Computed values

When C14H20AuNS [P-1] is calculated with r2SCAN+rVV10, the nitrogen electric field gradient (Vzz) is 0.69 ×10²¹ V/m², the N-site field-gradient asymmetry parameter is 0.19, the N quadrupolar coupling constant CQ (absolute value) is 0.342 MHz, the gold electric field gradient (Vzz) is -76.4 ×10²¹ V/m² and the Au-site field-gradient asymmetry parameter is 0.15.
We ran r2SCAN + SOC on Ni2RhIr2 [P-3m1] and found that its magnetocrystalline energy is 1.6 meV per magnetic atom.